Crystal, Space group, Case, Method, Remark, Result
adjacent Nb_W–C_Se complex in free-standing monolayer 2H-WSe2, -, -, r2SCAN+rVV10, not checked against measurements, "pairing energy (neutral pair from neutral constituents, energy cost of separating the pair) -0.07 eV"
Ta on the Hf site with a neighbouring S vacancy in a free-standing 1T-HfS2 monolayer, -, -, hybrid DFT (HSE06), depends on the cell's size; not checked against measurements, "pairing energy (neutral pair from neutral constituents, energy cost of separating the pair) 0.54 eV"
tungsten silicide (WSi2), I4/mmm, tungsten–silicon divacancy, DFT (r2SCAN), not checked against measurements; uses lower magnetic states in which it wasn't relaxed; may not be converged with the cell's size, "pairing energy (Si vacancy and W vacancy, energy cost of separating the pair) 0.55 eV"
vacancy of Mo beside O on Te's site in free-standing monolayer 2H-MoTe2, -, -, r2SCAN+rVV10, not checked against measurements, "pairing energy (neutral pair from neutral constituents, energy cost of separating the pair) 0.33 eV"
complex of Co_Mo and a nearby H adatom in unsupported monolayer 2H-MoS2, -, -, rev-vdW-DF2, not checked against measurements, "pairing energy (neutral pair from neutral constituents, energy cost of separating the pair) 2.13 eV"
complex of Hf_Mo and a nearby H adatom in unsupported monolayer 2H-MoSe2, -, -, hybrid DFT (HSE06), the same atoms are lower as another defect; not checked against measurements, "pairing energy (neutral pair from neutral constituents, energy cost of separating the pair) 1.35 eV"
Ga on In's site beside a vacancy of Se in free-standing monolayer InSe, -, -, rev-vdW-DF2, not checked against measurements, "pairing energy (neutral pair from neutral constituents, energy cost of separating the pair) -0.20 eV"
Nb on W's site beside F on S's site in free-standing monolayer 2H-WS2, -, -, rev-vdW-DF2, not checked against measurements, "pairing energy (neutral pair from neutral constituents, energy cost of separating the pair) 1.79 eV"